According to r2SCAN+rVV10, the reaction RuCp2 → Ru(C5H5)* + C5H5* (RuCp2 = bis(cyclopentadienyl)ruthenium) on bare (110) face of molybdenum (1.12 nm² cell) (remark: crowded by its periodic images) has a Bader net atomic charge of the reacting Ru at the saddle point of -0.04 e.
At the r2SCAN-D4/SMD//B3LYP-D4 level, Ge-Ge bond cleavage in GeHF2-GeH3 (a cluster model of germanium) by HF2⁻ in aqueous solution (3 further explicit waters, etchant at 1 mol/L, associative path) (remark: this method missed its lab check) shows a ΔG(separated reactants → reactant complex) at 25 °C of 19.7 kJ/mol, a ΔG of the first intermediate (adduct) vs. separated reactants at 25 °C of 5.2 kJ/mol, a Gibbs free energy of the second intermediate (adduct) relative to the separated reactants at 25 °C of 46.2 kJ/mol, a Gibbs energy of the third transition state relative to the separated reactants (Ge-Ge breaks, 25 °C) of 115.0 kJ/mol, a G(Int3) − G(separated reactants) at 25 °C (Int3: bond cleaved, new group on the centre) of 92.9 kJ/mol and a G_rel of the 4th TS (2 hydrogen transfers, 25 °C, zero at separated reactants) of 97.0 kJ/mol.
At the ωB97M-V//ωB97X-D3(BJ) level, the gas-phase reaction HfH3⁻ → HfH2 + H⁻ (remark: not checked against measurements; a ground state's spin is unsure; spin-contaminated) shows a dissociation energy at 0 K of 2.82 eV.
According to rev-vdW-DF2, Ru–ring bond cleavage in adsorbed Ru(cyclo[CH2CHCHCHCHCH]) on Ru(10-15), giving Ru* and cyclo[CH2CHCHCHCHCH]* (remark: this method puts whole depositions too far uphill) has a reaction energy relative to isolated adsorbed species, without coadsorbate interactions of 0.04 eV.